First-principles data

Compound; Space group; Method; Permittivity at 633 nm (ε1); Permittivity at 633 nm (ε2)
SrIr3Cu2; P6/mmm; r²SCAN; -8.6; 24
ZrCuZn5; P4/mmm; r²SCAN; 2.3; 10
Hf5ZnSn3; P6_3/mcm; r²SCAN; 6.4; 16
ordered AgGa2.5Al2.5; C2/m; r²SCAN; -38; 26
AgAuZn; Imm2; r²SCAN; -18; 5.7
Lu3Be2Si4; C2/m; r²SCAN; 8.9; 23
Ba3Mg2In4; C2/m; r²SCAN; -2.1; 14
Zr4ZnAs; P4/mcc; r²SCAN; 0.18; 22
Ca2Pd3Sb4; I4/mmm; r²SCAN; -7.5; 9.6
ZnPdRh2O6; Cmmm; r²SCAN; 7.7; 2.9
ZrNiZnIn; F-43m; r²SCAN; 5.0; 14
HfZrBi; I4mm; r²SCAN; 11; 25
PrPt5; P6/mmm; r²SCAN; -7.6; 25
La5SnBi4; I4/m; r²SCAN+rVV10; 6.4; 9.0
PtAuGe3; C2/m; r²SCAN; -3.7; 25
Sr5In5Si; P-6m2; r²SCAN; -3.2; 22
LaScSe2; R3m; r²SCAN; -1.3; 3.6
Ti8C2N3; C2/m; r²SCAN; 1.8; 21
ZrPdAg; P63/mmc; r²SCAN; -4.3; 9.1
Y2Cu2Ga; Immm; r²SCAN; -10; 16
HoPtGe; Pnma; r²SCAN; 3.0; 14
Mg2AuAl3; P6_3/mmc; r²SCAN; -17; 35
BaIr2Al3; Cmcm; r²SCAN; -4.5; 11
Ag2ZnGaS4; I-4; r²SCAN; 3.3; 0.88
WPd6Al; P4/mmm; r²SCAN; 7.6; 38
Ti4GaC2; Cmcm; r²SCAN; 7.3; 17
AgIn3; Pm-3m; r²SCAN; -33; 22
LaBi2Cu2O4S2; I4/mmm; r²SCAN+rVV10; 8.3; 2.3
SrPdGa; P2_1/c; r²SCAN; -8.0; 14
Sc8Ge3AsTe4; R-3m; r²SCAN; 5.1; 15
BaCaSn; P-62m; r²SCAN; 6.0; 20
Ti8C4Bi; C2/m; r²SCAN; 2.4; 16